DFT results

TM predicts that a neutral N monovacancy (site 1 of 2) in CsKNiC₄N₄ [C2/c, #15] (calculated in a cell of 44 atoms) has a net spin moment of the cell of 1 μB and a largest spin moment on one atom of 0.284 μB.

LDA predicts that Ga incorporated on the Ge sublattice in SrGeBr₄ [C2, #5] (site fraction 1/6) has a net spin moment of the cell of 0.999 μB and a largest spin moment on one atom of 0.278 μB.

r2SCAN gives a neutral Ca monovacancy in LiCaCl₃ [R3c, #161] (calculated in a cell of 40 atoms) a net spin moment of the cell of 2 μB and a largest spin moment on one atom of 0.256 μB.

LAK gives Se incorporated on the Pb sublattice in galena (lead sulphide) (site fraction 1/16) a net spin moment of the cell of 2 μB and a largest spin moment on one atom of 0.739 μB.

PBEsol predicts that a neutral P monovacancy in tavorite-type VPO₄F (calculated in a cell of 28 atoms) has a net spin moment of the cell of 1 μB and a largest spin moment on one atom of 0.132 μB.

LDA gives a neutral O self-interstitial in Rb₄IrO₄ [C2/m, #12] (calculated in a cell of 36 atoms) (remark: doubtful: the moment doesn't fit the electron count, so bands are partly filled on this k-mesh) a net spin moment of the cell of 11.69 μB and a largest spin moment on one atom of 1.496 μB.

TASK predicts that Co substituting for Ti in cubic SrTiO3 [Pm-3m] (1 in 8) has a net spin moment of the cell of 5 μB and a largest spin moment on one atom of 3.364 μB.

PBEsol predicts that Sn incorporated on the Ga sublattice in GaVO₄ (gallium orthovanadate) [Cmcm, #63] (site fraction 1/6) has a net spin moment of the cell of 0.994 μB and a largest spin moment on one atom of 0.121 μB.